Simulation summary

Compound, Symmetry, Functional, Electron effective mass m_e* along the b direction [m0], Electron m* (∥ c) [m0], Effective mass of electrons normal to the (100) plane [m0]
Cs2TlInCl4, #10, r²SCAN+rVV10, 0.48, 0.49, 0.63